DFT results

A neutral S vacancy (site 1 of 5) in W4S5Se3 [P3m1] (36-atom cell, from the pure elements) was studied in DFT (PBE) (remark: doubtful: it includes the strain energy of another functional's geometry), where its formation energy E_f equals 3.04 eV.
Within DFT-LDA, a neutral Hf-on-Sn antisite (site 2 of 2) in HfSn2GeO8 [Cmm2] (24-atom cell, from the pure elements) (remark: doubtful) is found to have a formation energy E_f of -5.42 eV.
A neutral Mo-on-W antisite (site 1 of 2) in NbW2MoSe8 [Pmm2] (24-atom cell, from the pure elements) was studied in SevenNet-0 (machine-learned potential) (remark: doubtful: it includes the strain energy of another functional's geometry), where its formation energy E_f equals -0.35 eV.
A neutral S-on-Se antisite (S_{Se}) in Mo₂S₂SeTe [P3m1] (under -3% of biaxial strain in the (0001) plane, 24-atom cell, from the pure elements) was studied in SevenNet-0+D3(BJ) (machine-learned potential), where its formation energy E_f equals -0.55 eV.
Within vdW-DF-C09, a neutral Pt vacancy (V_{Pt}) (next to 3 S and 3 Te) in Pt₂S₃Te [P3m1] (24-atom cell, from the pure elements) (remark: doubtful: it includes the strain energy of another functional's geometry) is found to have a formation energy E_f of 1.99 eV.
A neutral Al vacancy (V_{Al}) (site 1 of 2) in InAl₂BP₄ [P3m1] (32-atom cell, from the pure elements) was studied in PET-OMat-S+D3(BJ) (machine-learned potential), where its formation energy E_f equals 3.74 eV.
Within PET-OMat-S+D3(BJ) (machine-learned potential), a neutral Ge interstitial in Ge3Si3N8 [R3] (28-atom cell, from the pure elements) is found to have a formation energy E_f of 8.25 eV.
A neutral Pd vacancy (6-fold site) in LaPd5 [P6/mmm] (36-atom cell, Pd-rich) was studied in DFT (PBEsol) (remark: doubtful), where its formation energy E_f equals 1.13 eV.
A neutral S vacancy (V_{S}) (next to 6 Cd) in PbCd₄S₅ [C2/m] (30-atom cell, from the pure elements) was studied in DFT-LDA (remark: doubtful: it includes the strain energy of another functional's geometry), where its formation energy E_f equals 3.38 eV.
A neutral N vacancy (V_{N}) (site 2 of 5) in Ga₆N₅P [Cm] (24-atom cell, from the pure elements) was studied in DFT-LDA (remark: doubtful: it includes the strain energy of another functional's geometry), where its formation energy E_f equals 3.36 eV.
Within PBE+D3(BJ), a neutral P vacancy (V_{P}) (site 1 of 4) in B₅NP₄ [Cm] (30-atom cell, from the pure elements) (remark: doubtful: it includes the strain energy of another functional's geometry) is found to have a formation energy E_f of 5.00 eV.
A neutral O vacancy (V_{O}) in LiAuO [Cmme] (24-atom cell, from the pure elements) was studied in vdW-DF-cx (remark: doubtful: it includes the strain energy of another functional's geometry), where its formation energy E_f equals 2.18 eV.
Within DFT (PBE), a neutral Si-on-Co antisite (Si_{Co}) in IrCoSi₄ [R3̄m] (24-atom cell, from the pure elements) (remark: doubtful: it includes the strain energy of another functional's geometry) is found to have a formation energy E_f of 2.74 eV.
Within DFT (PBEsol), a neutral Sb vacancy (V_{Sb}) (site 3 of 4) in InGa₅As₂Sb₄ [P1] (24-atom cell, from the pure elements) (remark: doubtful: it includes the strain energy of another functional's geometry) is found to have a formation energy E_f of 2.28 eV.
Within optB86b-vdW, a neutral Se vacancy (V_{Se}) (5-fold site) in La₄Se₃O₄ [Amm2] (33-atom cell, from the pure elements) (remark: doubtful: it includes the strain energy of another functional's geometry) is found to have a formation energy E_f of 0.83 eV.
Within MS2, a neutral O vacancy (V_{O}) (next to 1 Mg and 3 Zn) in MgZnO₂ [P3m1] (36-atom cell, from the pure elements) (remark: doubtful: it includes the strain energy of another functional's geometry) is found to have a formation energy E_f of 4.37 eV.
Within r2SCAN meta-GGA, a neutral Si vacancy (V_{Si}) (site 1 of 2) in Sr₃CaSi₈ [R32] (24-atom cell, from the pure elements) is found to have a formation energy E_f of 1.19 eV.
A neutral Bi vacancy (V_{Bi}) in Na₃BiSe₄ [I4̄3m] (32-atom cell, from the pure elements) was studied in PET-OMat-S+D3(BJ) (machine-learned potential), where its formation energy E_f equals 0.80 eV.
Within DFT (PBEsol), a neutral H interstitial in VTiCN [R3m] (28-atom cell, from the pure elements) is found to have a formation energy E_f of 1.50 eV.
A neutral Ag-on-Sb antisite (Ag_{Sb}) in β-AgMgSb (24-atom cell, from the pure elements) was studied in WC (remark: doubtful: it includes the strain energy of another functional's geometry), where its formation energy E_f equals 0.78 eV.
Within DFT (PBE), the neutral Cu interstitial (Cuᵢ) in zinc-blende boron antimonide (32-atom cell, B-rich) is found to have a formation energy E_f of 2.76 eV.
Within DFT (PBEsol), a neutral Cl interstitial in La2NCl3 [Ibam] (24-atom cell, from the pure elements) is found to have a formation energy E_f of 0.58 eV.
Within PBE+D3(BJ), a neutral Au vacancy (V_{Au}) (site 2 of 2) in LiAgAu₂I₈ [P1̄] (24-atom cell, from the pure elements) is found to have a formation energy E_f of 1.07 eV.
Within DFT (PBE), a neutral C vacancy (Vac_{C}) (next to 4 Ta and 2 V) in VTaC₂ [P4/mmm] (32-atom cell, from the pure elements) is found to have a formation energy E_f of 0.51 eV.
A neutral C interstitial in laitakarite (Bi4Se3) [R-3m] (28-atom cell, Se-rich) was studied in r2SCAN+D3(BJ) (remark: doubtful: it includes the strain energy of another functional's geometry), where its formation energy E_f equals 4.16 eV.
Within r2SCAN meta-GGA, a neutral C vacancy (V_{C}) in 3C-germanium carbide (32-atom cell, C-rich) (remark: doubtful) is found to have a formation energy E_f of 3.31 eV.
Within DFT (PBE), a neutral Si vacancy (site 5 of 5) in SiGe [Cm] (30-atom cell, Ge-rich) is found to have a formation energy E_f of 3.14 eV.
Within MACE-MPA-0 (machine-learned potential), a neutral Se-on-Te antisite (next to 3 Sb) in ScSbSe2Te [R3m] (30-atom cell, from the pure elements) (remark: doubtful: it includes the strain energy of another functional's geometry) is found to have a formation energy E_f of -0.27 eV.
A neutral Ge vacancy in GeSiO4 [P2/c] (24-atom cell, from the pure elements) was studied in DFT (PBE), where its formation energy E_f equals 9.81 eV.
A neutral Ge vacancy (V_{Ge}) (3-fold site) in SnSi₄C₃Ge₂ [P3m1] (30-atom cell, from the pure elements) was studied in DFT (PBEsol) (remark: doubtful), where its formation energy E_f equals -0.84 eV.
A neutral Al vacancy (V_{Al}) (6-fold site) in TbAl₄ [Imma] (30-atom cell, Al-rich) was studied in PET-OMat-S (machine-learned potential), where its formation energy E_f equals 1.19 eV.
A neutral Pd vacancy in Cs2PdCl4 [P4/mmm] (28-atom cell, from the pure elements) was studied in MACE-MPA-0 (machine-learned potential), where its formation energy E_f equals 2.51 eV.